DFT results

hybrid DFT (HSE06) predicts that Co2FeNPd (P4/mmm, no. 123) has a net magnetic moment μ of 1.42 μB per atom.
DFT-PBEsol gives CoMn3Ni4 (P4/mmm, no. 123) (+2.4% strain applied along the [110] axis) (remark: not the ground state) a net magnetic moment μ of 0.99 μB per atom.
WC predicts that CrN2Ti (P4/mmm, no. 123) has a net magnetic moment μ of 0.62 μB per atom.
r2SCAN+rVV10 predicts that Pt2Se4Te2Ti (P-3m1, no. 164) has a net magnetic moment μ of 0.03 μB per atom.
DFT-PBEsol gives Co2NiPt (I4/mmm, no. 139) (-1% isotropic strain within the (100) plane) a net magnetic moment μ of 1.14 μB per atom.
DFT (r2SCAN) predicts that Ti4Co3Cu (Pmmm) (+1.5% shear strain between [100] and [010]) (remark: doubtful) has a net magnetic moment μ of 0.22 μB per atom.
hybrid DFT (HSE06) predicts that CaMn2NAs (Cmcm) (remark: not the ground state) has a net magnetic moment μ of 1.29 μB per atom.
optB88-vdW+SOC predicts that gamma′-tetranickel nitride (-1.2% isotropic strain within the (001) plane) has a net magnetic moment μ of 0.23 μB per atom.
rVV10 gives At2GdH (P6_3/mmc, no. 194) (at the lattice parameters of LuHAt2) a net magnetic moment μ of 1.75 μB per atom.
v2-sregTM predicts that rutile vanadium dioxide (biaxially strained by +1.5% in the (110) plane, cell otherwise fixed) has a net magnetic moment μ of 0.33 μB per atom.
hybrid DFT (HSE06) gives AlB2-type MnB2 (P6/mmm) (+1.5% uniaxial strain along [1-100]) a net magnetic moment μ of 0.00 μB per atom. When unstrained MnB2 (P6/mmm) is measured, the saturation moment per atom is 0.19 μB (per Mn atom, corrected for Mn3B4 impurity).
DFT-PBEsol gives BaF6Mo (R-3m, no. 166) a net magnetic moment μ of 0.25 μB per atom.
mTASK gives Mg3VO4 (P2/c) (-3.6% biaxial strain in the (100) plane, other dimensions held) a net magnetic moment μ of 0.00 μB per atom.
DFT (r2SCAN) predicts that CrLi3Mo2O6 (C2/m, no. 12) (remark: not the ground state; doubtful) has a net magnetic moment μ of 0.08 μB per atom.
OFR2 predicts that CoIrMnSn (Pmmm, no. 47) has a net magnetic moment μ of 1.21 μB per atom.
v2-sregTM predicts that SnMo3Se8 (R-3) has a net magnetic moment μ of 0.36 μB per atom.